First-principles data

At the PET-OMat-S (machine-learned potential) level, a (101)-oriented CrTi₄Ge₃ surface [#140] (4.4 Å thick layer) shows a surface energy of 1.7 J/m2.
According to WC, CrMo₃Hf₂ [#166] has a density of states within about 0.4 eV of the Fermi level of 0.650 states/eV per atom.
According to r2SCAN, a (110)-oriented Zn₂Au₅ surface [#15] (9.1 Å thick layer) has a work function of 4.8 eV.
At the PET-MAD-S 1.6 (machine-learned potential) level, Ga₂MgAg₂Y₂ [#12] shows a bulk modulus of 67 GPa.
According to PET-OMat-S (machine-learned potential), the Hg_{Au} defect in Zn₄AuPd₃ [#123] (1/4 substitution) has a substitution energy of 0.8 eV.
At the TM level, a neutral Ti vacancy in VTiTaC3 [P3m1] (24-atom cell, from the pure elements) (remark: doubtful: it includes the strain energy of another functional's geometry) shows a formation energy of 7.0 eV.
According to PBEsol+DMFT, the Zn_{C} defect in CuBC₄N₄ [#215] (1/16 substitution) has a largest lasting moment of a d shell in the paramagnet of 0.007 μB and a largest instantaneous moment of a d shell of 0.239 μB.
According to r²SCAN+rVV10, P substituting for S (site 6 of 7) in GeSb4S7 [P21/m] (1 in 28) has a computed gap between filled and empty levels of 0.000 eV.